Simulation summary

[CCSD(T)//ωB97X-D3(BJ)] the gas-phase dissociative ionization e⁻ + TeHBr → TeBr + H⁺ + 2 e⁻ (remark: not checked against measurements): thermochemical threshold energy at 0 K = 16.15 eV
[r2SCAN-D4//ωB97X-D3(BJ)] gas-phase dissociative ionization e⁻ + SiMe2(NH2)2 → SiMe2(NH2)⁺ + NH2 + 2 e⁻ (remark: not checked against measurements): thermochemical threshold energy at 0 K = 10.15 eV
[r2SCAN-D4//ωB97X-D3(BJ)] gas-phase DEA reaction e⁻ + TaS → Ta + S⁻ (remark: not checked against measurements; includes a large, rough spin-orbit shift; a ground state's spin is unsure; an atom's spin-orbit lowering may be too small): thermochemical threshold energy at 0 K = 3.43 eV
[CCSD(T)//ωB97X-D3(BJ)] CClBr⁻ + Cl dissociation channel of electron attachment to an isolated CCl2Br molecule (remark: not checked against measurements): thermochemical threshold energy at 0 K = 1.05 eV